Crystal & Symmetry & Functional & Result \\
\hline
Fe2PtNiN (iron platinum nickel nitride) & P4/mmm & r²SCAN & heat of formation -0.22 eV atom⁻¹ \\
Y2Zr2O7 (yttrium zirconate) & Fd-3m & PBEsol & volume 12.9 Å³/atom \\
Ta-Nb compound Ta4Nb5 & P-3m1 & r²SCAN & lowest optical phonon frequency at Γ (imaginary shown as negative) 55.52 cm-1 \\
Co-Cu compound CoCu3 & I4/mmm & LDA & elastic stiffness coefficient c12 168.3 GPa; elastic stiffness coefficient c13 180.5 GPa; elastic stiffness coefficient c33 247.5 GPa; elastic stiffness coefficient c44 120.8 GPa; max. atomic spin moment ms 1.192 μ_B; MAE (positive for easy axis) 0.019 meV atom⁻¹ \\